PET-MAD-S 1.6 (machine-learned potential) run on GaAlN2 [P3m1] (remark: without LO-TO splitting) finished: top optical phonon = 712 cm-1
PET-OMat-S (machine-learned potential) run on Al5Nb [No. 182] finished: shear modulus (Hill average) = 78.30 GPa, Young's modulus (Hill average) = 188.1 GPa, elastic constant C11 = 190.4 GPa, elastic constant C12 = 51.76 GPa, elastic constant C13 = 62.98 GPa, elastic constant C33 = 209.5 GPa
rev-vdW-DF2 run on Ti2PtSe2Te4 [P3m1], -1.5% uniaxial strain along [11-20] finished: volume = 25.0 Å³/atom
r²SCAN run on ordered Cd0.5Hg0.5Se [No. 115] finished: volume = 29.3 Å³/atom
GGA-PBE run on MnSe [P63/mmc], +1.5% biaxial strain in the (10-10) plane, other dimensions held finished: computed band gap = 0.00 eV; vs expt.: unstrained MnSe (NaCl type, Fm-3m): band gap = 2.5 eV
PBEsol0 run on ordered PbZr0.5Ti0.5O3 [No. 107], (001) in-plane biaxial strain of -0.75% finished: computed smallest direct gap = 4.497 eV
SCAN run on YLuAl2O6 [R3] finished: hole mass (harmonic mean over directions) = 0.951 m_e
GGA-PBEsol run on BeCd3S2Se2 [No. 156], (11-20) in-plane biaxial strain of -0.5% finished: volume = 23.5 Å³/atom
GGA-PBEsol run on cubic AgCl6K2Sb, at a pressure of 2 GPa finished: lattice constant a = 10.28 Å, density = 3.186 g/cm³, mean distance to the nearest neighbour = 2.772 Å, shortest distance from K to its first shell of neighbours = 3.633 Å, longest distance from K to its first shell of neighbours = 3.633 Å, change in volume = -5.294 %
r²SCAN run on cubic rubidium triiodoplumbate finished: computed band gap = 1.66 eV
vdW-DF2 run on ordered Mg0.6Zn0.4O [No. 166] finished: energy of formation = -2.64 eV/atom
GGA-PBE run on rocksalt hafnium(III) nitride [No. 225] finished: density of states within about 0.2 eV of the Fermi level = 0.313 states/eV per atom, mean Fermi velocity = 10.60 10⁵ m/s
HSE06@PBE run on GaNaS2 [No. 140] finished: computed smallest direct gap = 3.743 eV
r²SCAN run on CoF6LiV [No. 150] finished: net moment = 0.11 μB/atom
GGA-PBE run on 2H-CuAlO2 [P63/mmc] finished: computed smallest direct gap = 2.546 eV
GGA-PBEsol run on Cu3PSb [No. 156], at a pressure of 2 GPa finished: lattice constant a = 3.681 Å, lattice constant c = 6.631 Å, density = 7.327 g/cm³, mean distance to the nearest neighbour = 2.367 Å
GGA-PBE run on N2O3Zr3 [No. 63], (001) in-plane biaxial strain of +1.2% finished: longest distance from O to its first shell of neighbours = 2.338 Å, strain normal to the (001) plane = -0.786 %
WC run on ordered PtGe0.5Si0.5 [No. 25], at the lattice parameters of Ni2GeSi finished: density of states within about 0.2 eV of the Fermi level = 0.394 states/eV per atom, mean Fermi velocity = 6.784 10⁵ m/s
GGA-PBE run on Ni4Sb12Tb [No. 204] finished: volume = 23.7 Å³/atom
GGA-PBEsol run on ordered Ba0.5Sr0.5Si2 [No. 10], +1.5% equibiaxial strain in (010), other strain components zero finished: mean distance to the nearest neighbour = 2.690 Å, shortest distance from Ba to its first shell of neighbours = 3.240 Å, longest distance from Ba to its first shell of neighbours = 3.280 Å
LDA run on GaO3Sc [No. 161] finished: computed smallest direct gap = 3.525 eV
PET-OMat-S (machine-learned potential) run on Ge2HfMn6Sn4 [No. 191] finished: elastic constant C44 = 57.94 GPa, Poisson's ratio (Hill average) = 0.204, longitudinal speed of sound in a polycrystal = 4.721 km/s, transverse speed of sound in a polycrystal = 2.878 km/s, elastic Debye temperature = 374.5 K
r²SCAN run on AlTaW [No. 187] finished: energy of formation = 0.19 eV/atom
HSE06@PBE run on ordered Sn0.2Si0.8C [No. 156] finished: computed band gap = 1.80 eV